| Formula | Symmetry | System | Theory | Remark | Result |
|---|---|---|---|---|---|
| Pt3NiSi4 | Pmc21 | -1.5% biaxial strain in the (001) plane | DFT (PBE) | - | lattice constant a 3.504 Å; lattice constant b 11.71 Å; lattice constant c 5.606 Å; density 10.92 g/cm³; mean distance to the nearest neighbour 2.377 Å; shortest distance from Ni to its first shell of neighbours 2.345 Å |
| EuPb3 | P4/mmm | - | WC | - | density of states within about 0.4 eV of the Fermi level 0.979 states/eV per atom; largest spin moment on one atom 6.752 μB |
| SnCoPF | P4/mmm | - | DFT (PBEsol) | - | density of states within about 0.2 eV of the Fermi level 0.766 states/eV per atom; mean Fermi velocity 3.244 10⁵ m/s; spin polarisation near the Fermi level -81.33 %; shear modulus (Hill average) 27.94 GPa; Young's modulus (Hill average) 75.11 GPa; elastic constant C11 89.83 GPa |
| ordered Mg0.25Hg0.375Zn0.375S | P3m1 | - | DFT (PBE) | - | volume 23 Å³ per atom |
| BaBeTe2 | R-3m | - | DFT (PBEsol) | - | volume 29 Å³ per atom |
| Pt6TiSi2 | P-62m | - | PET-OMAD-S (machine-learned potential) | without LO-TO splitting | highest zone-center phonon 346 cm⁻¹ |
| K3Ta2NbO9 | P4/mmm | -1% biaxial strain in the (110) plane | DFT (PBEsol) | - | volume 13 Å³ per atom |
| KMgSb | P4/nmm | -3% biaxial strain in the (001) plane | PET-OMat-S (machine-learned potential) | without LO-TO splitting | highest zone-center phonon 268 cm⁻¹ |